First-principles data

formula	symmetry	functional	remark	E_form [eV/atom]
CuMgO2	P4/mmm	PBEsol	-	-1.5
GaIn2Zr	P4/mmm	HSE06	doubtful: it includes the strain energy of another functional's geometry	-0.3
MgSeTe2Zn2	P3m1	PET-OMat-S+D3(BJ) (machine-learned potential)	-	-0.6
Hg2AgInSe4	I-42m	PET-OMAD-S (machine-learned potential)	-	-0.3
Mo6SiZn	Pm-3	r²SCAN	-	-0.2
LaNiCu2	R3m	PBEsol	-	-0.2
Hg2MgTe5Zn2	I-4m2	r²SCAN	-	-0.5
TaMnIrAl	F-43m	MACE-MPA-0 (machine-learned potential)	-	-0.6
In2SnBi2	C2/m	r²SCAN	-	0.1
RbKCaPbO4	P2/m	optB88-vdW	-	-2.0
LaPtZn2	R3m	r²SCAN	-	-0.7
Ba2O6SnTi	Amm2	r²SCAN	-	-3.0